First-principles data

Al(acac)I2 fragment (acac = acetylacetonate) on the Al/Ir-terminated IrAl(110) surface, acac: acetylacetonate by rev-vdW-DF2 (remark: some starts fell apart, so it may be short-lived) => minimum adsorbate–surface Al–Ir distance 2.41 Å, shortest bond from adsorbate Al to surface Al 2.85 Å, minimum adsorbate–surface C–Ir distance 2.14 Å, minimum adsorbate–surface O–Al distance 1.98 Å, minimum adsorbate–surface O–Ir distance 2.22 Å, minimum adsorbate–surface I–Ir distance 2.77 Å